{"compound": "orthorhombic WMn₂B₄", "space_group": "Immm, no. 71", "system": "(010)-oriented surface, 6.2 Å film", "method": "GGA-PBE", "DOS within ~0.2 eV of E_F [states/eV per atom]": 0.426, "spin polarization near E_F [%]": 18.19, "highest spin magnetic moment among all atomic sites [μ_B]": 2.703}
{"compound": "monoclinic TaMoSe₄", "space_group": "Cm, no. 8", "system": "2D form, 1 layer", "method": "DFT-LDA", "DOS within ~0.2 eV of E_F [states/eV per atom]": 0.602}
{"compound": "tetragonal WMoGe₂Si₂", "space_group": "P4mm, no. 99", "system": "(110)-oriented surface, 4.6 Å film", "method": "GGA-PBE", "DOS within ~0.2 eV of E_F [states/eV per atom]": 0.795}
{"compound": "orthorhombic WMo₂", "space_group": "Cmmm, no. 65", "system": "(010)-oriented surface, 13.3 Å film", "method": "GGA-PBEsol", "DOS within ~0.2 eV of E_F [states/eV per atom]": 0.699}
{"compound": "monoclinic Hf₆C₅", "space_group": "C2/m, no. 12", "system": "(110)-oriented surface, 9.4 Å film", "method": "GGA-PBEsol", "DOS within ~0.2 eV of E_F [states/eV per atom]": 0.409}
{"compound": "ZrSeTe", "space_group": "P3m1", "method": "PBE+D3(BJ)", "DOS within ~0.2 eV of E_F [states/eV per atom]": 0.260, "mean Fermi velocity ⟨v_F⟩ [10⁵ m/s]": 4.251}
{"compound": "Co2ZrSi2", "space_group": "I4/mmm", "system": "(100) surface, 3.7 Å film", "method": "DFT-LDA", "DOS within ~0.2 eV of E_F [states/eV per atom]": 0.929}
{"compound": "WGeSi", "space_group": "I4mm", "system": "(110) surface, 4.6 Å film", "method": "GGA-PBE", "DOS within ~0.2 eV of E_F [states/eV per atom]": 0.919}
{"compound": "rhombohedral bismuth", "system": "(10-11)-oriented surface, 18.9 Å film", "method": "GGA-PBE", "DOS within ~0.2 eV of E_F [states/eV per atom]": 0.235}
{"compound": "rhombohedral CuInSTe", "space_group": "R3m, no. 160", "method": "GGA-PBEsol", "DOS within ~0.2 eV of E_F [states/eV per atom]": 0.283, "mean Fermi velocity ⟨v_F⟩ [10⁵ m/s]": 3.508, "VRH shear modulus G [GPa]": 13.66, "Young's modulus (Voigt–Reuss–Hill average) [GPa]": 37.95, "c11 [GPa]": 77.64, "c12 [GPa]": 55.60}
{"compound": "orthorhombic FeNiB", "space_group": "Fmmm, no. 69", "system": "(110)-oriented surface, 3.6 Å film", "method": "r²SCAN", "DOS within ~0.2 eV of E_F [states/eV per atom]": 0.661, "spin polarization near E_F [%]": -49.47, "highest spin magnetic moment among all atomic sites [μ_B]": 2.916}
{"compound": "tetragonal MoFeCuMg", "space_group": "P4mm, no. 99", "method": "GGA-PBEsol", "DOS within ~0.2 eV of E_F [states/eV per atom]": 0.667, "mean Fermi velocity ⟨v_F⟩ [10⁵ m/s]": 3.377, "spin polarization near E_F [%]": -33.91, "highest spin magnetic moment among all atomic sites [μ_B]": 2.420}
{"compound": "rhombohedral CoAg", "space_group": "R-3m, no. 166", "system": "(11-20)-oriented surface, 5.4 Å film", "method": "GGA-PBE", "DOS within ~0.2 eV of E_F [states/eV per atom]": 1.249, "spin polarization near E_F [%]": -72.09, "highest spin magnetic moment among all atomic sites [μ_B]": 1.891}
{"compound": "α-cobalt", "system": "(0001)-oriented surface, 6.0 Å film", "method": "GGA-PBEsol", "DOS within ~0.2 eV of E_F [states/eV per atom]": 1.206, "spin polarization near E_F [%]": -74.70, "highest spin magnetic moment among all atomic sites [μ_B]": 1.798}
{"compound": "Ti", "space_group": "Fm-3m", "method": "r²SCAN", "DOS within ~0.2 eV of E_F [states/eV per atom]": 1.549, "mean Fermi velocity ⟨v_F⟩ [10⁵ m/s]": 3.522}
{"compound": "tetragonal HfTaB₂", "space_group": "P4/mmm, no. 123", "system": "(110)-oriented surface, 7.0 Å film", "method": "r²SCAN", "remark": "doubtful", "DOS within ~0.2 eV of E_F [states/eV per atom]": 0.627}